[r2SCAN] SrLa4Zn5 in P4/mmm: closest La–Zn contact distance = 3.21 Å, closest Sr–Zn contact distance = 3.39 Å
[r2SCAN] Mg2CuGa2 in C2/m: closest Cu–Ga contact distance = 2.40 Å, closest Mg–Ga contact distance = 2.77 Å, closest Mg–Cu contact distance = 2.84 Å
[r2SCAN+rVV10] Np3Tl3NaS8 in #166: closest Np–S contact distance = 2.68 Å, closest Na–S contact distance = 2.85 Å, closest Tl–S contact distance = 3.17 Å
[r2SCAN+rVV10] CuTe3 in #166: closest Cu–Te contact distance = 2.71 Å, distance between nearest tellurium atoms = 3.19 Å